Compound & Symmetry & Functional & Remark & Result \\
\hline
trigonal Cr2WMoS8 & P3m1 & r²SCAN+rVV10 & doubtful: the gap is so narrow that the bands may be inverted & mean electron mass 1.25 electron masses \\
RbLiTaNbO6 & R3m & MACE-MPA-0+D3(BJ) (machine-learned potential) & - & volume 13.1 Å³ per atom \\